Computed values

La6N4Te (Cmcm) by r2SCAN -> main component V_zz of the EFG tensor at Te -10.4 ×10²¹ V/m², EFG asymmetry parameter η at the Te site 0.11
C16H18CdN12O2S2 (P-1) by r²SCAN+rVV10 -> main component V_zz of the EFG tensor at S 21.3 ×10²¹ V/m², EFG asymmetry parameter η at the S site 0.06, magnitude of the S quadrupole coupling constant 35.8 MHz, highest S NQR frequency 17.9 MHz
titanium arsenide (TiAs) (P6_3/mmc) by r2SCAN -> main component V_zz of the EFG tensor at Ti -1.76 ×10²¹ V/m², EFG asymmetry parameter η at the Ti site 0.00, magnitude of the Ti quadrupole coupling constant 10.5 MHz, highest Ti NQR frequency 2.26 MHz
Fr2CoF5 (Pmmm) by r²SCAN+U -> main component V_zz of the EFG tensor at Co 19.5 ×10²¹ V/m², EFG asymmetry parameter η at the Co site 0.71, magnitude of the Co quadrupole coupling constant 198 MHz, highest Co NQR frequency 40.2 MHz
MgRu2As2 (I4/mmm) by r2SCAN -> main component V_zz of the EFG tensor at Mg -0.85 ×10²¹ V/m², EFG asymmetry parameter η at the Mg site 0.00, magnitude of the Mg quadrupole coupling constant 4.08 MHz, highest Mg NQR frequency 1.23 MHz, main component V_zz of the EFG tensor at Ru -0.76 ×10²¹ V/m², EFG asymmetry parameter η at the Ru site 0.00
WOF3 (P2_12_12_1) by r²SCAN+U -> main component V_zz of the EFG tensor at W -24.3 ×10²¹ V/m², EFG asymmetry parameter η at the W site 0.13, main component V_zz of the EFG tensor at O 3.40 ×10²¹ V/m², EFG asymmetry parameter η at the O site 0.24, magnitude of the O quadrupole coupling constant 2.10 MHz, highest O NQR frequency 0.624 MHz
Ba(PF6)2 (P-4m2) by r²SCAN+rVV10 -> main component V_zz of the EFG tensor at Ba 0.112 ×10²¹ V/m², EFG asymmetry parameter η at the Ba site 0.00, magnitude of the Ba quadrupole coupling constant 0.641 MHz, highest Ba NQR frequency 0.321 MHz, main component V_zz of the EFG tensor at P -0.54 ×10²¹ V/m², EFG asymmetry parameter η at the P site 0.71
NaTlGaI3 (P21/m) by r²SCAN+rVV10 -> main component V_zz of the EFG tensor at Ga 3.90 ×10²¹ V/m², EFG asymmetry parameter η at the Ga site 0.44, magnitude of the Ga quadrupole coupling constant 16.1 MHz, highest Ga NQR frequency 8.32 MHz
La3AgAl3 (C2/m) by r2SCAN -> main component V_zz of the EFG tensor at Ag -3.55 ×10²¹ V/m², EFG asymmetry parameter η at the Ag site 0.36
Mn2CrAl (P4/mmm) by r2SCAN -> main component V_zz of the EFG tensor at Mn -1.41 ×10²¹ V/m², EFG asymmetry parameter η at the Mn site 0.00, magnitude of the Mn quadrupole coupling constant 11.2 MHz, highest Mn NQR frequency 3.37 MHz, main component V_zz of the EFG tensor at Cr -0.88 ×10²¹ V/m², EFG asymmetry parameter η at the Cr site 0.00
YScSbTe (R3m) by r²SCAN+rVV10 -> main component V_zz of the EFG tensor at Sb 2.25 ×10²¹ V/m², EFG asymmetry parameter η at the Sb site 0.00, magnitude of the Sb quadrupole coupling constant 29.5 MHz, highest Sb NQR frequency 8.85 MHz, main component V_zz of the EFG tensor at Te 0.98 ×10²¹ V/m², EFG asymmetry parameter η at the Te site 0.00
Ba2Rh2In (Immm) by r2SCAN -> main component V_zz of the EFG tensor at Ba -13.7 ×10²¹ V/m², EFG asymmetry parameter η at the Ba site 0.42, magnitude of the Ba quadrupole coupling constant 78.2 MHz, highest Ba NQR frequency 40.3 MHz, main component V_zz of the EFG tensor at Rh -6.17 ×10²¹ V/m², EFG asymmetry parameter η at the Rh site 0.31
Ba3CuAu3 (Imm2) by r2SCAN -> main component V_zz of the EFG tensor at Cu 5.48 ×10²¹ V/m², EFG asymmetry parameter η at the Cu site 0.05, magnitude of the Cu quadrupole coupling constant 29.1 MHz, highest Cu NQR frequency 14.6 MHz
KGa(CO3)2 (R-3) by r2SCAN -> main component V_zz of the EFG tensor at K -3.51 ×10²¹ V/m², EFG asymmetry parameter η at the K site 0.00, magnitude of the K quadrupole coupling constant 5.12 MHz, highest K NQR frequency 2.56 MHz, main component V_zz of the EFG tensor at Ga 0.96 ×10²¹ V/m², EFG asymmetry parameter η at the Ga site 0.00
ScInSe3 (Cmc2_1) by r²SCAN+rVV10 -> main component V_zz of the EFG tensor at Sc 0.50 ×10²¹ V/m², EFG asymmetry parameter η at the Sc site 0.67, magnitude of the Sc quadrupole coupling constant 2.66 MHz, highest Sc NQR frequency 0.544 MHz, main component V_zz of the EFG tensor at In 14.1 ×10²¹ V/m², EFG asymmetry parameter η at the In site 0.22
FePt3O8 (P6_3mc) by r2SCAN -> main component V_zz of the EFG tensor at Fe 0.05 ×10²¹ V/m², EFG asymmetry parameter η at the Fe site 0.00
α-nickel(II) orthosilicate by r²SCAN+U -> main component V_zz of the EFG tensor at Si -1.70 ×10²¹ V/m², EFG asymmetry parameter η at the Si site 0.83
ScZrPd (Cmcm) by r2SCAN -> main component V_zz of the EFG tensor at Sc -0.45 ×10²¹ V/m², EFG asymmetry parameter η at the Sc site 0.19, magnitude of the Sc quadrupole coupling constant 2.40 MHz, highest Sc NQR frequency 0.512 MHz, main component V_zz of the EFG tensor at Zr 8.26 ×10²¹ V/m², EFG asymmetry parameter η at the Zr site 0.36
La2Rh5Ga4 (Fmmm) by r2SCAN -> main component V_zz of the EFG tensor at La 11.2 ×10²¹ V/m², EFG asymmetry parameter η at the La site 0.87, magnitude of the La quadrupole coupling constant 55.6 MHz, highest La NQR frequency 10.9 MHz, main component V_zz of the EFG tensor at Ga -9.76 ×10²¹ V/m², EFG asymmetry parameter η at the Ga site 0.57
Zr2Ir2Ga (Immm) by r2SCAN -> main component V_zz of the EFG tensor at Zr -3.66 ×10²¹ V/m², EFG asymmetry parameter η at the Zr site 0.14, magnitude of the Zr quadrupole coupling constant 15.6 MHz, highest Zr NQR frequency 4.65 MHz, main component V_zz of the EFG tensor at Ga 13.7 ×10²¹ V/m², EFG asymmetry parameter η at the Ga site 0.70
MgRu3Si2 (P4/mmm) by r2SCAN -> main component V_zz of the EFG tensor at Mg 0.73 ×10²¹ V/m², EFG asymmetry parameter η at the Mg site 0.00, magnitude of the Mg quadrupole coupling constant 3.51 MHz, highest Mg NQR frequency 1.05 MHz, main component V_zz of the EFG tensor at Si -0.16 ×10²¹ V/m², EFG asymmetry parameter η at the Si site 0.00
iron oxyfluoride (FeOF) (P2_1/c) by r²SCAN+U -> main component V_zz of the EFG tensor at F -8.12 ×10²¹ V/m², EFG asymmetry parameter η at the F site 0.30
Ni3Pt4B2 (C2/m) by r2SCAN -> main component V_zz of the EFG tensor at B 0.48 ×10²¹ V/m², EFG asymmetry parameter η at the B site 0.46, magnitude of the B quadrupole coupling constant 0.476 MHz, highest B NQR frequency 0.246 MHz
rhombohedral K2LiAlF6 (R-3m) by r2SCAN -> main component V_zz of the EFG tensor at Li 0.065 ×10²¹ V/m², EFG asymmetry parameter η at the Li site 0.00, magnitude of the Li quadrupole coupling constant 0.063 MHz, highest Li NQR frequency 0.032 MHz